Formula; System; Theory; Remark; Result
Si0.5Ge0.5(100)-(2×1), with one Cl on each dimer atom; "Mo atom (in Cl2MoO2; bonded to 2 O and 2 Cl, and to Cl of the surface) of reacted MoO2Cl2 (turned into Cl3MoO2 (with Cl from the slab, on Si)), coverage 0.82 per nm²"; HSE06 ΔSCF on r2SCAN+rVV10 geometries; "not checked against measurements; one random arrangement of the alloy; other products may be lower; less sure, as electrons probably drifted into a level that the hole pulls down; less sure for a transition metal in a compound"; Mo 3d5/2 binding energy shift with respect to Mo bound to 2 O and 2 Cl atoms in gaseous MoO₂Cl₂ -2.48 eV
bare AlN(10-10); Mo atom (bonded to 6 C) of intact adsorbed Mo(CO)6, coverage 1.08 per nm²; HSE06 ΔSCF on r2SCAN+rVV10 geometries; "not checked against measurements; a bond of the surface opens; less sure for a transition metal in a compound"; Mo 3d5/2 binding energy shift referenced to Mo bonded to 6 C in gaseous molybdenum hexacarbonyl -2.49 eV
amorphous Al₂O₃ with 7.2 OH groups/nm²; "Mo atom (in C12H31MoN4; bonded to 4 N, and to O of the surface) of reacted Mo(NtBu)2(NMe2)2 (turned into C12H31MoN4 (with H from the slab, on O)), surface coverage 0.45 nm⁻²"; r2SCAN ΔSCF on r2SCAN+rVV10 geometries; "not checked against measurements; one small patch, and a learned potential made the glass; the surface is metastable, as it has a lower form; other products may be lower; less sure for a transition metal in a compound"; "core-level Mo 3d5/2 binding-energy shift (relative to Mo bonded to 4 N in gaseous Mo(NtBu)2(NMe2)2) 0.80 eV; initial-state part of the Mo 3d5/2 shift (relative to Mo bonded to 4 N in gaseous Mo(NtBu)2(NMe2)2) 1.38 eV; final-state (screening) part of the Mo 3d5/2 shift (relative to Mo bonded to 4 N in gaseous Mo(NtBu)2(NMe2)2) -0.58 eV"
amorphous HfO₂ with 6.7 OH groups/nm²; "Mo atom (in a molecule with no bond to the surface; bonded to 6 C) of intact adsorbed Mo(CO)6, surface coverage 0.84 nm⁻²"; r2SCAN ΔSCF on r2SCAN+rVV10 geometries; "not checked against measurements; one small patch, and a learned potential made the glass; less sure for a transition metal in a compound"; "Mo 3d5/2 binding energy shift referenced to Mo bonded to 6 C in gaseous molybdenum hexacarbonyl -0.85 eV; initial-state part of the Mo 3d5/2 shift (relative to Mo bonded to 6 C in gaseous hexacarbonylmolybdenum) 0.03 eV; final-state (screening) part of the Mo 3d5/2 shift (relative to Mo bonded to 6 C in gaseous hexacarbonylmolybdenum) -0.88 eV"
bare Cu(110); "Mo atom (in Cl4Mo; bonded to 4 Cl, and to 5 Cu of the surface) of the adsorbed product of the step MoCl5 → MoCl4* + Cl*, coverage 0.93 per nm²"; PBEsol ΔSCF on r2SCAN+rVV10 geometries; "not checked against measurements; the product may have lower forms; about the mean of a spin-split line; less sure for a transition metal in a compound"; vacuum-referenced Mo 3d5/2 binding-energy shift from Mo bonded to 6 C in gas-phase molybdenum hexacarbonyl (using the adsorbate-free surface's work function) -2.18 eV
Ge(100)(2×1) with 0.5 ML SH and 0.5 ML H paired on each dimer, with SH confined to one side of the row; "Mo atom (in ClMoO2; bonded to 2 O and Cl, and to S of the surface) of the adsorbed product of the step S-H* + MoO2Cl2 → S-MoO2Cl* + HCl, surface coverage 0.78 nm⁻²"; PBEsol ΔSCF on r2SCAN+rVV10 geometries; "not checked against measurements; the product may have lower forms; less sure, as electrons probably drifted into a level that the hole pulls down; less sure for a transition metal in a compound"; Mo 3d5/2 binding energy shift with respect to Mo bound to 2 O and 2 Cl atoms in gaseous MoO₂Cl₂ -3.53 eV
uncovered (110) face of tantalum; Mo atom (bonded to 5 Cl, and to 4 Ta of the surface) of intact adsorbed MoCl5, surface coverage 0.81 nm⁻²; PBEsol ΔSCF on r2SCAN+rVV10 geometries; "not checked against measurements; at best metastable, as a reacted form is lower; less sure for a transition metal in a compound"; vacuum-referenced Mo 3d5/2 binding-energy shift from Mo bonded to 6 C in gas-phase molybdenum hexacarbonyl (using the adsorbate-free surface's work function) -2.24 eV